Compound	Space group	System	Method	Remark	Top optical phonon [cm-1]
TiNbRu2Co2	Imm2	-	MACE-MPA-0 (machine-learned potential)	without LO-TO splitting	323
LaNiRuSi2	P4/nmm	-	PET-OMat-S (machine-learned potential)	without LO-TO splitting	370
Mg₂Co₂Pb	P4/mbm, No. 127	-	DFT-PBEsol	without LO-TO splitting	268
MgAlInPbO₆	R3, No. 146	-	MACE-MPA-0 (machine-learned potential)	without LO-TO splitting	598
B2NSb	-	sheet, +2.25% biaxial strain in its plane	DFT-r2SCAN	without LO-TO splitting	1089
Cd₅Li₄	I4/mmm, No. 139	-	PET-OMat-S (machine-learned potential)	without LO-TO splitting	306
Nb₃Al₂Mo₄	P-3m1, No. 164	-	MACE-MPA-0 (machine-learned potential)	without LO-TO splitting	279
Ca₄Ni₄Cd	C2/m, No. 12	-	MACE-MPA-0 (machine-learned potential)	without LO-TO splitting	210